Calculated properties

Iron on the silicon site in zinc-blende SiC (3C polytype, charge -1, spin 5/2, about Td symmetry, nucleus: Si with 4 C at 1.85 to 1.89 Å, 3.08 Å from the atom with the most spin, mean of 12 alike) was studied in r²SCAN on HSE06 geometries, where its site spin magnetisation (Voronoi-cell integration) equals 0.023 electrons.